Crystal	Space group	Case	Theory	Result	observed
trigonal MoCl$_6$	P$\bar{3}$1m, No. 162	P = 0.5 GPa	SOGGA	theoretical smallest direct gap 1.129 eV	-
CsZn4P2As	P4/mmm	-	B3LYP	theoretical smallest direct gap 1.248 eV	-
Nowotny–Juza LiCdP	-	-	HSEsol	theoretical smallest direct gap 1.439 eV	band gap 1.3 eV (half-Heusler)
LiNbO3-type ZnSnO3	R3c	+1.5% uniaxial strain along [1-100]	DD-r²SCANH	theoretical smallest direct gap 4.052 eV	unstrained ZnSnO3 (R3c): band gap 3.4 eV
trigonal Ba$_2$CaH$_6$	P$\bar{3}$m1, No. 164	-	DD-PBE0	theoretical smallest direct gap 4.053 eV	-
monoclinic ScInGa$_2$N$_4$	P2/m, No. 10	+3% uniaxial strain parallel to [001]	optB88-vdW	theoretical smallest direct gap 0.687 eV	-
rhombohedral Cs$_3$AsS$_3$	R3m, No. 160	-	DFT-HSE06	theoretical smallest direct gap 3.445 eV	-
tetragonal In$_2$GaP$_2$Sb	I$\bar{4}$m2, No. 119	P = 0.5 GPa	evGW0@r²SCAN	theoretical smallest direct gap 0.890 eV	-
rhombohedral ordered Hg$_{0.25}$Zn$_{0.75}$Se	R3m, No. 160	-	CAM-B3LYP	theoretical smallest direct gap 3.549 eV	-
cubic FrRbTiCl$_6$	F$\bar{4}$3m, No. 216	at the lattice parameters of FrCsTiCl$_6$	DFT-r2SCAN	theoretical smallest direct gap 2.574 eV	-
tetragonal Si$_4$C$_3$Ge	I$\bar{4}$2m, No. 121	-0.5% uniaxial strain parallel to [110]	mBJ	theoretical smallest direct gap 0.786 eV	-
CsMgSb	P4/nmm	-	DD-r²SCANH	theoretical smallest direct gap 1.767 eV	-
trigonal CsTiO$_6$I	P312, No. 149	-3% biaxial strain parallel to (0001)	DFT-HSE06	theoretical smallest direct gap 4.109 eV	-
rhombohedral LiNbSeO$_6$	R3, No. 146	at the lattice parameters of LiNbTeO$_6$	DFT-HSE06	theoretical smallest direct gap 2.973 eV	-
tetragonal LiCaAs	P4/nmm, No. 129	-	WC	theoretical smallest direct gap 1.298 eV	-
Sn4MgSe2Te3	R3m	on the lattice of Pb4MgSe2Te3	DFT-HSE06	theoretical smallest direct gap 0.533 eV	-
Pb5HgS6	P-3m1	-	DFT-HSE06	theoretical smallest direct gap 0.980 eV; hole mass (harmonic mean over directions) 0.260 m_e	-
ScGaN2	P4mm	-	DFT-HSE06	theoretical smallest direct gap 1.510 eV	-
monoclinic KNaTl$_2$Cl$_4$	P2/m, No. 10	-	DFT-HSE06	theoretical smallest direct gap 4.414 eV	-
Y2SSe2	Immm	on the lattice of Sc2SSe2	mTASK	theoretical smallest direct gap 2.106 eV	-
MgZnSe2	P-4m2	+2.25% shear strain between [100] and [001]	DD-r²SCANH	theoretical smallest direct gap 3.356 eV	-
orthorhombic Ca$_3$SnF$_2$	Cmcm, No. 63	biaxially strained by +1.6% in the (001) plane, cell otherwise fixed	WC	theoretical smallest direct gap 1.019 eV	-
rhombohedral Tl$_2$Ga$_2$Se$_3$Te	R3m, No. 160	-	PBE0+SOC	theoretical smallest direct gap 0.981 eV	-
rhombohedral KMg$_4$Sb$_3$	R$\bar{3}$m, No. 166	-	DFT-HSE06	theoretical smallest direct gap 1.372 eV	-